Calculated properties

[r2SCAN+rVV10 with HSE06 band edges] Fm-3m HfO2(110) on F-43m ZnTe(110): VBM of HfO2 relative to ZnTe = -2.59 eV, CBM of HfO2 relative to ZnTe = 0.808 eV